crystal; space group; theory; μ_spin(Eu) [μ_B]; experiment
europous fluoride (EuF2); #225; optB86b-vdW; 6.71; -
rock-salt europium monoselenide; #225; r2SCAN; 6.84; ordered moment 6.96 μB (NaCl type, for Eu, extrapolated to 0 K)
EuAuSb; P63/mmc; LDA; 6.80; -
EuIrGe3; #107; r2SCAN; 6.75; -
rock-salt europium monotelluride; #225; optB86b-vdW; 6.82; ordered moment 6.94 μB (NaCl type, for Eu, extrapolated to 0 K)
Eu2ZnGe2OS6; P-421m; LDA; 6.64; -
EuGa2Se4; Fddd; r²SCAN+rVV10; 6.90; -
rock-salt europium sulphide; #225; AM05; 6.66; -